amorphous InGaZnO4 (a-InGaZnO4), Ga atom (bonded to 4 O; 3.58 Å from the defect) at an O vacancy (charge 0; the missing O was bonded to 1 Ga and 3 Zn; nearest metals Zn at 1.7 Å, Zn at 1.8 Å, Ga at 1.8 Å, Zn at 2.6 Å and In at 3.4 Å) by r2SCAN (remark: not checked against measurements; a learned potential made the glass; with the core hole its sign may differ) => initial-state Ga 1s binding-energy shift (relative to its element's mean in the defect-free film) 0.09 eV, initial-state Ga 1s binding-energy shift (relative to the same atom without the defect) -0.12 eV